Simulation summary

According to r²SCAN+rVV10, an M-phase (P21/c) HfO₂ (111) film with 5 layers of metal ions and vacuum on both sides (NH₃ uptake: 1 per 49 Å² per face) (remark: not checked against measurements) has a change from the bulk in the spacing between cation layers 1 and 2 (counted from the surface, mean of both faces) of 0.0 % and a change from the bulk in the spacing between cation layers 2 and 3 (counted from the surface, mean of both faces) of 0.3 %.
According to r²SCAN+rVV10, a slab model of the orthorhombic Pca21 ZrO₂ (010) surface (free-standing, 6 cation layers) (clean slab with relaxed in-plane lattice vectors, areas from the initial (as-cut) cell, polar axis along [001]) (remark: this method missed its lab check) has a change from the bulk in the spacing between cation layers 1 and 2 (counted from the surface, mean of both faces) of -3.6 %, a change from the bulk in the spacing between cation layers 2 and 3 (counted from the surface, mean of both faces) of 0.3 % and a change from the bulk in the spacing between cation layers 3 and 4 (counted from the surface, mean of both faces) of -0.9 %.
According to r²SCAN+rVV10, a free-standing (001) film of 4 cation layers cut from monoclinic (P21/c) Hf0.5Zr0.5O2 (Hf and Zr in alternate planes, bare) (remark: this method missed its lab check) has a change from the bulk in the spacing between cation layers 1 and 2 (counted from the face with the higher vacuum level) of 2.1 %, a change from the bulk in the spacing between cation layers 2 and 3 (counted from the face with the higher vacuum level) of 2.1 % and a change from the bulk in the spacing between cation layers 3 and 4 (counted from the face with the higher vacuum level) of 2.0 %.